Calculated properties

the Pt-Au compound PtAu [P-6m2] was studied in r²SCAN, where its K0 equals 207 GPa.
Within vdW-DF-cx, zinc silicon nitride [P3m1] is found to have a K0 of 177 GPa.
Within MACE-MPA-0 (machine-learned potential), the cesium rubidium indium fluoride Cs2RbInF6 [Fm-3m] is found to have a K0 of 29 GPa.
Within MACE-MPA-0 (machine-learned potential), AgLiCSe3 [Cc] is found to have a K0 of 25 GPa.
the vanadium tin sulfide VSnS4 [P3m1] was studied in MACE-MPA-0+D3(BJ) (machine-learned potential), where its K0 equals 45 GPa.
Within SevenNet-0+D3(BJ) (machine-learned potential), K3NaTe2O8 [P-3m1] is found to have a K0 of 31 GPa.
the aluminum rhodium nitride Al3RhN [Pm-3m] (using the Fe3RhN cell parameters) was studied in PBE, where its K0 equals 225 GPa.
Within PBE, CuScOSe [Pmm2] is found to have a K0 of 83 GPa.